- non-crystalline Al2O3 with 7.2 surface OH groups per square nanometer, MoO2Cl2 adsorbed on a full inhibitor layer of methanethiol (bound by MeSH + OH* → CH3S* + H2O; 4.5 per nm²), less one molecule per cell,, 1.11 nm² supercell: rev-vdW-DF2//r2SCAN+rVV10 (remark: not checked against measurements; includes a rearrangement of the surface; one patch of a glass that a learned potential made; the slab has a lower form) non-dissociative adsorption energy (negative if bound) -1.20 eV
- bare Mo(110), H2O adsorbed on a full inhibitor layer of aniline (bound by aniline → C6H6N* + ½ H2; 2.6 per nm²), 1.54 nm² cell: rev-vdW-DF2//r2SCAN+rVV10 (remark: r2SCAN+rVV10 missed its lab check on layers' densities and losses) non-dissociative adsorption energy (negative if bound) -0.25 eV
- non-crystalline HfO2 with 6.7 surface OH groups per square nanometer, bis(dimethylamino)dimethylsilane adsorbed, 1.19 nm² supercell: ωB97M-V//r2SCAN+rVV10 (remark: not checked against measurements; one patch of a glass that a learned potential made) non-dissociative adsorption energy (negative if bound) -1.39 eV
- tungsten (110) surface with an ordered (2×1) oxygen adlayer in three-fold hollows at half-monolayer coverage, tetrakis(ethylmethylamido)hafnium adsorbed, 1.13 nm² supercell: RPBE//r2SCAN+rVV10 (remark: not checked against measurements; crowded by its periodic images) non-dissociative adsorption energy (negative if bound) 1.52 eV
- amorphous Si3N4 with 4.3 NH2 and 4.3 NH per 100 Å² of surface, (cyclopentadienyl)tris(dimethylamido)hafnium adsorbed on a full inhibitor layer of butyltrihydroxysilane (bound by Si(nBu)(OH)3 + NH2* → SiC4H11O3* + NH3; 3.4 per nm²), 1.16 nm² supercell: rev-vdW-DF2//r2SCAN+rVV10 (remark: not checked against measurements; one patch of a glass that a learned potential made; the slab has a lower form) non-dissociative adsorption energy (negative if bound) -0.62 eV
- clean (100)-oriented TiN surface, TiCl4 adsorbed on a full inhibitor layer of butanethiol (bound by BuSH → C4H9S* + ½ H2; 5.6 per nm²), 1.78 nm² supercell: r2SCAN+rVV10 (remark: not checked against measurements; the reference layer relaxed to a lower form) non-dissociative adsorption energy (negative if bound) -0.38 eV
- clean Ru(0001) surface, HfCl4 adsorbed on a full inhibitor layer of trimethylamine (bound by NMe3 → C3H8N* + ½ H2; 3.2 per nm²), less one molecule per cell,, 1.57 nm² supercell: optB88-vdW//r2SCAN+rVV10 (remark: not checked against measurements) non-dissociative adsorption energy (negative if bound) -2.00 eV
- bare Cu(111), RuO4 adsorbed on a full inhibitor layer of acetylacetone (enol) (bound by Hacac → C5H7O2* + ½ H2; 2.7 per nm²), 1.48 nm² cell: rev-vdW-DF2//r2SCAN+rVV10 (remark: not checked against measurements; the inhibitors move aside, over an unknown barrier) non-dissociative adsorption energy (negative if bound) -2.95 eV
- non-crystalline InGaZnO4 with 6.9 surface OH groups per square nanometer, tricarbonyl(trimethylenemethane)ruthenium adsorbed, 1.16 nm² supercell: rev-vdW-DF2//r2SCAN+rVV10 (remark: not checked against measurements; one patch of a glass that a learned potential made; the slab has a lower form) non-dissociative adsorption energy (negative if bound) -0.71 eV
- non-crystalline SiO2 with 4.1 surface OH groups per square nanometer, MoO2Br2 adsorbed on a full inhibitor layer of bis(dimethylamino)dimethylsilane (bound by SiMe2(NMe2)2 + H* → SiC4H12N* + C2H7N; 2.1 per nm²), less one molecule per cell,, 1.45 nm² supercell: optB88-vdW//r2SCAN+rVV10 (remark: not checked against measurements; one patch of a glass that a learned potential made; the reference layer relaxed to a lower form; the slab has a lower form) non-dissociative adsorption energy (negative if bound) -0.77 eV
- a-MoO3 with 4.1 OH/nm² (Mo native oxide model), tricarbonyl(trimethylenemethane)ruthenium adsorbed on a full inhibitor layer of (dimethylamino)trimethylsilane (bound by SiMe3(NMe2) + H* → SiC3H9* + C2H7N; 2.7 per nm²), 1.46 nm² supercell: HSE06-D3(BJ)//r2SCAN+rVV10 (remark: not checked against measurements; one patch of a glass that a learned potential made) non-dissociative adsorption energy (negative if bound) -0.52 eV
- non-crystalline Ta2O5 with 4.7 surface OH groups per square nanometer, H2O adsorbed on a full inhibitor layer of acetic acid (bound by AcOH + OH* → C2H3O2* + H2O; 3.9 per nm²), 1.27 nm² supercell: rev-vdW-DF2//r2SCAN+rVV10 (remark: r2SCAN+rVV10 missed its lab check on layers' densities and losses; includes a rearrangement of the surface; one patch of a glass that a learned potential made; the reference surface relaxed to a lower form; the slab has a lower form) non-dissociative adsorption energy (negative if bound) -1.01 eV
- native oxide of tungsten, modeled as amorphous WO3 with 4.1 OH per nm², HfCl4 adsorbed, 1.46 nm² supercell: r2SCAN+rVV10 (remark: not checked against measurements; one patch of a glass that a learned potential made) non-dissociative adsorption energy (negative if bound) -1.28 eV